Calculated properties

Task: estimate the HSE06 result for Mn2GeO4 (Pbam) (remark: not the ground state).
Answer: maximum atom-resolved spin moment 4.404 μB

Q: What does r2SCAN give for the (100) surface of CoTeO3 (Pnma) (12.0 Å film) (remark: not the ground state)?
A: The maximum atom-resolved spin moment is 2.634 μB.

Q: What does EV93 give for the (001) surface of TlMnCl3 (Pnma) (14.4 Å film)?
A: The maximum atom-resolved spin moment is 4.504 μB.

Q: What does HSEsol give for SrNi2ZnF8 (Cmmm)?
A: The maximum atom-resolved spin moment is 1.800 μB.

Task: estimate the rVV10 result for Bi substituting for Mo in MoO3-II (P21/m) (12.5% Bi) (remark: doubtful: differences from other cells or methods may come from unequal k-meshes, smearings or other settings).
Answer: maximum atom-resolved spin moment 0.772 μB

Q: What does r2SCAN give for a two-dimensional crystal of ordered Hf0.5Zr0.5VS4 (C2/m) (N = 2 layers)?
A: The maximum atom-resolved spin moment is 1.128 μB.

Q: What does r2SCAN+rVV10 give for a (010) slab of monoclinic La2MnNiO6 (5.4 Å slab)?
A: The maximum atom-resolved spin moment is 2.643 μB.

Task: estimate the r2SCAN+rVV10 result for OsHCl6 (C2/m).
Answer: maximum atom-resolved spin moment 1.643 μB

Task: estimate the PBEsol result for titanium incorporated on the iron sublattice (Ti_{Fe}) in LiLa2FeO6 (R-3) (1-in-4 replacement) (remark: not the ground state).
Answer: maximum atom-resolved spin moment 2.219 μB

Task: estimate the LDA result for a neutral beryllium antisite on the silicon site (Be_{Si}) in wurtzite-derived BeSiN2 (periodic cell with 32 atoms) (remark: doubtful: differences from other cells or methods may come from unequal k-meshes, smearings or other settings).
Answer: maximum atom-resolved spin moment 0.062 μB

Task: estimate the PBEsol+SOC result for EuCrO4 (I41/amd).
Answer: maximum atom-resolved spin moment 6.252 μB and maximum absolute site-resolved orbital moment m_orb 0.672 μB

Task: estimate the r2SCAN result for MgNiF5 (C2/c) (remark: not the ground state).
Answer: maximum atom-resolved spin moment 0.891 μB